Simulation summary

With HSE, we obtain for zinc-doped wurtzite BeO (41.7% of cation sites) (stress-free, one quasi-random Be28Zn20O48 cell) (remark: this method missed its lab check) a calculated band gap (counting any defect levels) of 4.87 eV. Calculations on a freestanding (10-10) thin film (t = 0.7 nm) of hexagonal Ru (space group P63/mmc) (6 atomic layers, both faces Ru-terminated and cut 0.78 Å above the next layer, with 8.7 F atoms/nm² adsorbed in an ordered layer on the top face) with r²SCAN (remark: this method missed its lab check on elements' work functions; magnetic here, unlike the bulk, perhaps spuriously) yield a work function (mean of the top and bottom faces) of 6.09 eV.